DFT results

compound  symmetry  case  theory  remark  result
Pb6CdTe7  I4/mmm  neutral Pb vacancy (site 3 of 3), 28-atom cell  mBEEF  doubtful: the moment doesn't fit the electron count, so bands are partly filled on this k-mesh  total spin moment per cell 1.325 μB; largest on-site spin moment 0.240 μB
Pt2Si  I4/mmm  In substituting for Pt, 1 in 16  HSE06  -  near-Fermi-level density of states (DOS, window half-width ≈ 0.4 eV) 0.237 states/eV per atom
(101)-oriented Zr2Ge surface  No. 140  thickness t = 6.2 Å  PBEsol  -  workfunction 3.4 eV
(010)-oriented Hf2TiN surface  No. 71  thickness t = 10.2 Å  HSE12s  -  near-Fermi-level density of states (DOS, window half-width ≈ 0.2 eV) 0.488 states/eV per atom
(001)-oriented Nb2WMo8 surface  No. 12  thickness t = 13.6 Å  r²SCAN+SOC  doubtful: it includes the strain energy of another functional's geometry  surface formation energy 3.3 J m⁻²
ZrPd5Ag2  No. 139  neutral antisite Ag on the Zr sublattice (AgZr), supercell size: 32 atoms  HSE06  -  near-Fermi-level density of states (DOS, window half-width ≈ 0.4 eV) 0.209 states/eV per atom
Mg5CdSSe5  No. 157  -  PBEsol  -  bulk modulus B 50 GPa
IrCo2Al4  No. 166  -  r²SCAN  -  heat of formation -0.6 eV/atom
NiO2  No. 166  freestanding sheet, number of layers: 1  LDA  -  directional harmonic mean hole mass ⟨1/m_h*⟩⁻¹ 4.261 m0
Rb2MgMnF6  P4/mmm  -  PBEsol  not the ground state  heat of formation -2.9 eV/atom
β-As2Te3  No. 166  freestanding sheet, thickness of 3 layers  HSE06+D3  doubtful: two programs disagree under rVV10  thickness excluding van der Waals radii 26.55 Å; mean interlayer spacing ⟨d⟩ 9.865 Å
B8N3P4As  Pmm2  Zn substituting for B (site 1 of 6), 6.25% Zn  r²SCAN+D4  doubtful  total spin moment per cell 0.333 μB; largest on-site spin moment 0.035 μB